Calculated properties

When PuRb2Cl5 (Pnma, No. 62) is calculated with r2SCAN+rVV10, the mean electron mass is 8.40 electron masses.
We ran r2SCAN on VAuS2 (P63/mmc, No. 194) and found that its mean electron mass is 0.40 electron masses.
We ran r2SCAN+rVV10 on Rb2SiTeSe2 (C2/m) and found that its mean electron mass is 0.88 electron masses.
We ran r2SCAN on RhIrB2O6 (R-3, No. 148) and found that its mean electron mass is 3.30 electron masses.
We ran r2SCAN on aluminum(III) oxide (Al2O3) (C2/c, No. 15) and found that its mean electron mass is 0.45 electron masses.
We ran r2SCAN on Ag2KF4 (C2/c, No. 15) and found that its mean electron mass is 12.00 electron masses.
When C6H17Ag2N3O5S2 (P21, No. 4) is calculated with r2SCAN+rVV10, the mean electron mass is 1.20 electron masses.
We ran r2SCAN on PtSr2H6 (Cmce, No. 64) and found that its mean electron mass is 0.31 electron masses.
When PdNaBr4 (P21/c, No. 14) is calculated with r2SCAN+rVV10, the mean electron mass is 7.30 electron masses.
When molybdenum dioxydibromide (MoO2Br2) (Cc, No. 9) is calculated with r2SCAN+rVV10, the mean electron mass is 1.10 electron masses.
We ran r2SCAN+U+rVV10 on cesium hexabromotungstate(V) (CsWBr6) (C2/c, No. 15) and found that its mean electron mass is 2.90 electron masses.
When C12H10N2S2Sn (P-1) is calculated with r2SCAN+rVV10, the mean electron mass is 5.30 electron masses.
When Cs4Mn3SnCl12 (Im-3m) is calculated with r2SCAN+U+rVV10, the mean electron mass is 0.77 electron masses.
We ran r2SCAN on MgBaSbF7 (P21/c, No. 14) and found that its mean electron mass is 2.30 electron masses.
When barium zinc orthosilicate (BaZnSiO4) (Cm, No. 8) is calculated with r2SCAN, the mean electron mass is 0.45 electron masses.
We ran r2SCAN+rVV10 on C10H10F6O (P-1, No. 2) and found that its mean electron mass is 6.80 electron masses.
We ran r2SCAN on PmScNpO6 (P-31c) and found that its mean electron mass is 20.00 electron masses.
When Rb3LiPu2S6 (C2/m) is calculated with r2SCAN+rVV10, the mean electron mass is 15.00 electron masses.
When BaPuO8Te2 (C2/m, No. 12) is calculated with r2SCAN+rVV10, the mean electron mass is 6.10 electron masses.
When PaSc2NaO6 (R3, No. 146) is calculated with r2SCAN, the mean electron mass is 34.00 electron masses.
We ran r2SCAN+rVV10 on magnesium telluride (MgTe) (P63/m, No. 176) and found that its mean electron mass is 0.28 electron masses.
When C10H24N2O2 (P21, No. 4) is calculated with r2SCAN+rVV10, the mean electron mass is 2.20 electron masses.
When EuO2H2Cl (P21/m, No. 11) is calculated with r2SCAN, the mean electron mass is 17.00 electron masses.
When BaGe2P2 (P42mc, No. 105) is calculated with r2SCAN, the mean electron mass is 0.35 electron masses.
We ran r2SCAN+rVV10 on Ce3Li4Se8 (R-3m, No. 166) and found that its mean electron mass is 46.00 electron masses.
When cubic perovskite barium zirconium oxide is calculated with r2SCAN, the mean electron mass is 0.55 electron masses.
When C4H6N7NaO2 (P21/c, No. 14) is calculated with r2SCAN+rVV10, the mean electron mass is 8.40 electron masses.
When Pa2AgCeO8 (F222, No. 22) is calculated with r2SCAN, the mean electron mass is 7.50 electron masses.
We ran r2SCAN on AlGaAg2S4 (I-4, No. 82) and found that its mean electron mass is 0.23 electron masses.
We ran r2SCAN+U on Ba2CrHfO6 (I4/mmm) and found that its mean electron mass is 0.80 electron masses.
When CuAgK2F6 (Fm-3m, No. 225) is calculated with r2SCAN, the mean electron mass is 1.00 electron masses.
When parabrandtite (Ca2Mn(AsO4)2·2H2O) is calculated with r2SCAN+U, the mean electron mass is 0.48 electron masses.